First-principles data

Q: What does PET-MAD-S 1.6 (machine-learned potential) give for tetragonal Al4Ba2Si3As [P-4m2]?
A: The isotropic shear modulus μ (Hill approximation) is 21.65 GPa, the Hill-averaged Young's modulus is 57.98 GPa, the elastic modulus C11 is 88.31 GPa, the elastic modulus C12 is 49.92 GPa, the elastic modulus C13 is 39.91 GPa and the elastic modulus C33 is 105.1 GPa.

Q: What does LDA give for orthorhombic NbTaCN [Pmm2]?
A: The formation energy from the elements is -0.94 eV/atom.

Q: What does r²SCAN+rVV10 give for NiAl4Si [P4/mmm]?
A: The formation energy from the elements is -0.24 eV/atom.

Task: estimate the rMS-RPBEl result for hexagonal AlSb (aluminum antimonide) [P63/mmc] ((0001) plane strained biaxially by +2%) (remark: doubtful).
Answer: strain energy 3.423 meV per atom

Task: estimate the rVV10 result for trigonal Ga3Zn3Te2SeI3 [P31m].
Answer: harmonic mean of the directional hole effective masses 0.185 m₀, isotropic shear modulus μ (Hill approximation) 12.36 GPa, Hill-averaged Young's modulus 31.60 GPa, elastic modulus C11 55.36 GPa and elastic modulus C12 15.88 GPa

Task: estimate the PBEsol+D3(BJ) result for rhombohedral AuSr2P [R-3m].
Answer: formation energy from the elements -0.82 eV/atom

Q: What does PBEsol give for orthorhombic LuNbO4 (lutetium niobate) [Cmcm]?
A: The isotropic shear modulus μ (Hill approximation) is 33.05 GPa, the Hill-averaged Young's modulus is 85.29 GPa, the Poisson's ratio (Voigt–Reuss–Hill average) is 0.290, the speed of sound (longitudinal, polycrystalline) is 4.336 km s⁻¹ and the transverse acoustic velocity vT in polycrystalline form is 2.357 km s⁻¹.

Task: estimate the r2SCAN result for orthorhombic SnHfO4 [Pmmm].
Answer: theoretical direct band gap 2.745 eV

Task: estimate the HSEsol result for cubic CdMgRb2F6 [Fm-3m] ((001) plane strained biaxially by +2.25%).
Answer: theoretical bandgap energy 7.01 eV

Task: estimate the PBEsol result for orthorhombic HfCa6Se5S3 [Fmm2].
Answer: harmonic mean of the directional hole effective masses 0.498 m₀, isotropic shear modulus μ (Hill approximation) 32.24 GPa, Hill-averaged Young's modulus 79.21 GPa, highest Gamma-point phonon wavenumber of the calculated cell 280.4 cm^-1, enthalpy of mixing ΔH_mix from the Fm-3m end members Ca6HfS8 and Ca6HfSe8 9.350 meV per atom and Poisson's ratio (Voigt–Reuss–Hill average) 0.228

Task: estimate the HSE06 result for TaPdZn2 [P4/mmm].
Answer: θD from elastic constants 295.5 K

Task: estimate the PBEsol result for orthorhombic MoHf2CN2 [Imm2].
Answer: density of states N(E) averaged over approximately EF ± 0.2 eV 0.392 states/eV per atom, isotropic shear modulus μ (Hill approximation) 151.5 GPa, Hill-averaged Young's modulus 384.3 GPa, ħω_p (directional average) 4.742 eV, direction-averaged ρλ 12.23 10⁻¹⁶ Ω m² and Poisson's ratio (Voigt–Reuss–Hill average) 0.268